Crystal	Space group	Method	Remark	K/μ	Compressional wave velocity [km/s]	Transverse sound velocity [km/s]	Average sound velocity [km/s]	Debye temperature [K]	Minimum lattice contribution to the thermal conductivity [W/mK]
FePt6Sn	P4/mmm	r2SCAN	metallic, and in good metals electrons carry most of the heat	3.14	4.29	2.03	2.28	273	0.75
Bi2SbY4	I-42d	r2SCAN+rVV10	metallic, and in good metals electrons carry most of the heat	2.00	3.84	2.10	2.35	228	0.48
Cu3Se3Y	R-3	r2SCAN	-	2.52	4.07	2.07	2.32	256	0.63
VPd6Ga	P4/mmm	r2SCAN	metallic, and in good metals electrons carry most of the heat	2.86	4.95	2.42	2.71	331	0.91
AgAuIn	I4mm	r2SCAN	metallic, and in good metals electrons carry most of the heat	6.24	3.00	1.09	1.24	138	0.40
Ca2NiSn2	Pmmn	r2SCAN	metallic, and in good metals electrons carry most of the heat	1.89	4.35	2.42	2.70	276	0.60
LaNi6Zn6	Immm	r2SCAN	metallic, and in good metals electrons carry most of the heat	2.74	4.86	2.41	2.70	338	0.95
As2AuBa2Pt	P-6m2	r2SCAN+rVV10	metallic, and in good metals electrons carry most of the heat	2.03	3.66	2.00	2.23	223	0.48
Ga4Sn2Sr3	C2/m	r2SCAN	metallic, and in good metals electrons carry most of the heat	1.29	4.20	2.60	2.86	282	0.57
C2TiZr2	C2/m	r2SCAN	metallic, and in good metals electrons carry most of the heat	1.45	7.59	4.55	5.03	614	1.6
InPd2Sc4Zn	R-3m	r2SCAN	metallic, and in good metals electrons carry most of the heat	2.86	4.79	2.34	2.63	293	0.74
Sr3Pt4Si4	Immm	r2SCAN	metallic, and in good metals electrons carry most of the heat	2.46	4.32	2.22	2.48	269	0.65
B2Mn2Y	I4/mmm	r2SCAN	metallic, and in good metals electrons carry most of the heat	1.15	6.71	4.26	4.68	601	1.6
BaGe2Ru2Sr	P4mm	r2SCAN	metallic, and in good metals electrons carry most of the heat	1.26	3.18	1.98	2.18	222	0.46
Au2LaSi4Y2Zn2	Immm	r2SCAN	metallic, and in good metals electrons carry most of the heat	1.64	5.00	2.90	3.22	355	0.82
F4Rb	P1	r2SCAN	-	2.67	2.73	1.36	1.53	174	0.44
BiInPd2Ti2	I-42d	r2SCAN	-	2.76	4.51	2.23	2.50	273	0.67
Ag3O14P2Sb3	P21/c	r2SCAN	-	1.99	5.73	3.15	3.51	451	1.2
Fe5Ga3	Cmmm	r2SCAN	metallic, and in good metals electrons carry most of the heat	2.87	5.14	2.51	2.82	359	1.0
AgCaFS	P4/nmm	r2SCAN	-	2.20	4.91	2.61	2.92	337	0.85
AlRh2Y6	Immm	r2SCAN	metallic, and in good metals electrons carry most of the heat	2.17	4.39	2.34	2.62	264	0.58
O6Pd2Sb	P42/mnm	r2SCAN	metallic, and in good metals electrons carry most of the heat	2.74	6.68	3.31	3.72	494	1.5
Sc6Si2Se3S	C2/m	r2SCAN	metallic, and in good metals electrons carry most of the heat	1.50	6.28	3.73	4.13	452	1.0
CoPtSe4	C2/m	r2SCAN+rVV10	metallic, and in good metals electrons carry most of the heat	1.89	3.69	2.06	2.29	255	0.61